short-circuited Mo(110)/wurtzite Al0.67Sc0.33N(0001)/Mo(110) capacitor, 8 cation planes thick, ordered alloy with zigzag chains of the rarer cation, bcc Mo strained to fit the film, abrupt single-domain model, with Pt in place of the metal of the electrode's first plane at its top interface, polarized toward the top interface / RPBE on r²SCAN+rVV10 geometries (remark: not checked against measurements; an electrode reconstructed) / shift of the top interface's electron barrier from the unmodified interface's 0.17 eV